First-principles data

N vacancy near the interface of Si3N4 deposited on the polar faces of Al0.25Ga0.75N, amorphous Si3N4 on Al0.25Ga0.75N(000-1) (N face), interface no. 2, 1.8 Å from the interface into the Si3N4, site with 3 Si nearest neighbours
functional: hybrid DFT (HSE06)
remark: one site in one model; this method missed its lab check; includes rebonding
position of the vertical +2 → +1 level above the top of the valence band of Al0.25Ga0.75N: 3.39 eV
reorganisation energy released in charge state +1 after vertical charge transition from +2: 1.47 eV
position of the vertical +1 → +2 level above the top of the valence band of Al0.25Ga0.75N: 0.62 eV
reorganisation energy released in charge state +2 after vertical charge transition from +1: 1.30 eV
mass-weighted atomic displacement on charge capture or emission, ΔQ (+2/+1): 11.9 amu^½ Å

N dangling bond (backed by three Ga) near the interface of Al2O3 on Al0.25Ga0.75N(0001), Al2O3/Al0.25Ga0.75N interface 2, nitrogen-polar (000-1) orientation of the Al0.25Ga0.75N, 1.2 Å into the Al0.25Ga0.75N
functional: hybrid DFT (HSE06)
remark: one site in one model; this method failed its lab check on Si and SiC
position of the vertical 0 → -1 level above the top of the valence band of Al0.25Ga0.75N: 2.37 eV
reorganisation energy released in charge state -1 after vertical charge transition from 0: 0.84 eV
position of the vertical -1 → 0 level above the top of the valence band of Al0.25Ga0.75N: 0.73 eV
reorganisation energy released in charge state 0 after vertical charge transition from -1: 0.79 eV
mass-weighted atomic displacement on charge capture or emission, ΔQ (0/-1): 2.0 amu^½ Å